Q: What does DFT-r2SCAN give for the (130) surface of Sr2Mn2O5 [Pbam]?
A: The VBM depth below vacuum is 3.4 eV.

Q: What does r²SCAN+U give for SnNiF6 [R-3]?
A: The formation energy is -2.6 eV atom⁻¹.

Q: What does phonons alone in r²SCAN, at 300 K give for Ni4Sb3Te5 [R3]?
A: The r2SCAN electron mean free path at 300 K is 6.7 nm.

Task: estimate the Boltzmann equation in r²SCAN result for KVO2(SeO4)·H2O [P2_1/c].
Answer: relative coherence contribution to the lattice thermal conductivity at 300 K (BTE, r2SCAN) 34.00 %, lattice thermal conductivity anisotropy κ_max/κ_min at 300 K (r2SCAN) 1.46, minimum over directions of the r2SCAN lattice thermal conductivity (LTC) at 300 K 1.21 W/m-K, mode-averaged phonon linewidth normalized by frequency at 300 K with the r2SCAN meta-GGA 6.4 % and directionally averaged lattice thermal conductivity κ_L at 300 K from the r2SCAN phonon BTE 1.49 W/m-K